DFT results

## low-density a-InGaZnO₄ (ρ = 5.24 g/cm³), O atom (bonded to 2 Ga and 1 Zn; 3.53 Å from the defect) at interstitial H (charge +1; as a hydroxyl; nearest metals Zn at 2.7 Å, Zn at 2.7 Å, Zn at 2.7 Å, Zn at 3.5 Å and In at 3.8 Å)
r2SCAN results
remark: such values missed their lab check; a learned potential made the glass
quadrupole coupling C_Q of ¹⁷O: 5.95 MHz
field-gradient asymmetry η: 0.41